SevenNet-l3i5 (machine-learned potential) predicts that a neutral Ge vacancy (VGe) (3-fold site) in C4 Ge2 Si5 Sn1 (No. 156) (relative to the pure elements, supercell of 48 atoms) (remark: doubtful: it relaxed to a cell whose proportions differ from the given one's by over 8%) has a formation energy of -0.84 eV.
DFT (PBE) gives a 2D sheet of As1 F1 Mo1 (No. 160) (1L) (remark: doubtful) an electron affinity of 4.56 eV.
DFT (PBEsol) predicts that Rb2K2Al3GaH16 (C2/m) has a density of 2.430 g/cm³, a mean distance to the nearest neighbour of 1.896 Å, a lattice constant a of 10.16 Å, a lattice constant b of 11.01 Å, a lattice constant c of 7.167 Å and a β of the conventional cell of 134.8 °.
DFT-LDA predicts that Bi2 In1 Sb1 Te6 (No. 8) (remark: doubtful: it includes the strain energy of another functional's geometry) has a formation energy of -0.19 eV per atom.